{"formula": "orthorhombic Fe-Co compound FeCo₃", "sg": "Pmm2, #25", "case": "-1% equibiaxial strain in (010)", "xc": "DFT (PBE)", "lattice constant a [Å]": 2.484, "lattice constant b [Å]": 4.138, "lattice constant c [Å]": 4.269, "density [g/cm³]": 8.804, "mean distance to the nearest neighbour [Å]": 2.462, "shortest distance from Fe to its first shell of neighbours [Å]": 2.469}
{"formula": "orthorhombic ordered Sn₀.₅Si₀.₅O₂", "sg": "Cmmm, #65", "xc": "DFT (PBEsol)", "lattice constant a [Å]": 6.275, "lattice constant b [Å]": 6.437, "lattice constant c [Å]": 2.956, "density [g/cm³]": 5.862, "mean distance to the nearest neighbour [Å]": 1.839, "shortest distance from Sn to its first shell of neighbours [Å]": 2.020}
{"formula": "tetragonal bismuth iron oxide (BiFeO₃)", "sg": "P4mm, #99", "xc": "rev-vdW-DF2", "lattice constant a [Å]": 3.715, "lattice constant c [Å]": 4.749, "density [g/cm³]": 7.926, "mean distance to the nearest neighbour [Å]": 1.995, "shortest distance from O to its first shell of neighbours [Å]": 1.854, "longest distance from O to its first shell of neighbours [Å]": 1.969, "observed": "BiFeO3 (R3c): density = 8.37 g/cm³"}
{"formula": "rhombohedral lead magnesium sulfide (PbMg₃S₄)", "sg": "R3m, #160", "xc": "DFT (PBE)", "lattice constant a [Å]": 4.087, "lattice constant c [Å]": 42.76, "density [g/cm³]": 3.288, "mean distance to the nearest neighbour [Å]": 2.514, "shortest distance from Pb to its first shell of neighbours [Å]": 2.772, "longest distance from Pb to its first shell of neighbours [Å]": 3.073}
{"formula": "tetragonal Pt₂NCl", "sg": "P4₂, #77", "case": "+0.5% equibiaxial strain in (001)", "xc": "DFT (PBE)", "lattice constant a [Å]": 7.549, "lattice constant c [Å]": 5.935, "density [g/cm³]": 8.634, "mean distance to the nearest neighbour [Å]": 2.014, "shortest distance from Cl to its first shell of neighbours [Å]": 2.330, "longest distance from Cl to its first shell of neighbours [Å]": 2.487}
{"formula": "orthorhombic Ti₄VCN₄", "sg": "Immm, #71", "case": "-1.5% equibiaxial strain in (001)", "xc": "DFT (r2SCAN)", "lattice constant a [Å]": 2.946, "lattice constant b [Å]": 4.152, "lattice constant c [Å]": 15.13, "density [g/cm³]": 5.572, "mean distance to the nearest neighbour [Å]": 2.076, "shortest distance from Ti to its first shell of neighbours [Å]": 2.076}
{"formula": "tetragonal lanthanum nickel germanide (LaNi₂Ge₂)", "sg": "I4/mmm, #139", "case": "-1% uniaxial strain parallel to [001]", "xc": "DFT (PBEsol)", "lattice constant a [Å]": 4.167, "lattice constant c [Å]": 9.688, "density [g/cm³]": 7.928, "mean distance to the nearest neighbour [Å]": 2.530, "shortest distance from Ni to its first shell of neighbours [Å]": 2.364, "longest distance from Ni to its first shell of neighbours [Å]": 2.364, "observed": "unstrained LaNi2Ge2 (CeAl2Ga2 type, I4/mmm): a = 4.187, c = 9.918 Å"}
{"formula": "trigonal yttrium scandium nitride (YSc₂N₃)", "sg": "P3̄m1, #164", "xc": "DFT (PBE)", "lattice constant a [Å]": 3.288, "lattice constant c [Å]": 8.047, "density [g/cm³]": 4.868, "mean distance to the nearest neighbour [Å]": 2.309}
{"formula": "orthorhombic Y-Hf-Nb compound Y₂HfNb", "sg": "Pmm2, #25", "xc": "DFT (PBEsol)", "lattice constant a [Å]": 3.236, "lattice constant b [Å]": 5.077, "lattice constant c [Å]": 5.881, "density [g/cm³]": 7.721, "mean distance to the nearest neighbour [Å]": 3.028}
{"formula": "In3GaPSb3", "sg": "Pmm2", "case": "+1.2% uniaxial strain along [001]", "xc": "DFT (PBE)", "lattice constant a [Å]": 4.470, "lattice constant b [Å]": 4.501, "lattice constant c [Å]": 12.86, "density [g/cm³]": 5.201, "mean distance to the nearest neighbour [Å]": 2.726, "shortest distance from In to its first shell of neighbours [Å]": 2.657}
{"formula": "orthorhombic lead titanium tin oxide (Pb₂TiSnO₆)", "sg": "Pmm2, #25", "case": "-0.5% equibiaxial strain in (001)", "xc": "DFT (PBE)", "lattice constant a [Å]": 4.014, "lattice constant b [Å]": 7.963, "lattice constant c [Å]": 4.332, "density [g/cm³]": 8.120, "mean distance to the nearest neighbour [Å]": 2.062, "shortest distance from Sn to its first shell of neighbours [Å]": 2.026}
{"formula": "HfWN2", "sg": "P-6m2", "xc": "DFT (PBEsol)", "lattice constant a [Å]": 2.920, "lattice constant c [Å]": 5.852, "density [g/cm³]": 15.00, "mean distance to the nearest neighbour [Å]": 2.190, "shortest distance from W to its first shell of neighbours [Å]": 2.146, "longest distance from W to its first shell of neighbours [Å]": 2.146}
{"formula": "trigonal lanthanum gadolinium oxide (LaGdO₃)", "sg": "P3m1, #156", "xc": "DFT (PBEsol)", "lattice constant a [Å]": 3.811, "lattice constant c [Å]": 5.931, "density [g/cm³]": 7.662, "mean distance to the nearest neighbour [Å]": 2.335}
{"formula": "Li3Mn4NiO8", "sg": "C2/m", "xc": "PBE+U", "lattice constant a [Å]": 10.28, "lattice constant b [Å]": 6.106, "lattice constant c [Å]": 6.116, "β of the conventional cell [°]": 126.4}
{"formula": "rhombohedral BiSb₃S₂Te₄", "sg": "R3m, #160", "case": "+2.4% equibiaxial strain in (001)", "xc": "PBE+D3(BJ)", "lattice constant a [Å]": 4.280, "lattice constant c [Å]": 56.06, "density [g/cm³]": 6.433, "mean distance to the nearest neighbour [Å]": 2.940, "shortest distance from S to its first shell of neighbours [Å]": 2.749, "longest distance from S to its first shell of neighbours [Å]": 2.795}
{"formula": "rhombohedral lanthanum titanium bismuth oxide (LaTi₂BiO₆)", "sg": "R32, #155", "case": "+1.6% equibiaxial strain in (0001)", "xc": "DFT (r2SCAN)", "lattice constant a [Å]": 5.781, "lattice constant c [Å]": 12.84, "density [g/cm³]": 7.234, "mean distance to the nearest neighbour [Å]": 2.107, "shortest distance from La to its first shell of neighbours [Å]": 2.446, "longest distance from La to its first shell of neighbours [Å]": 2.748}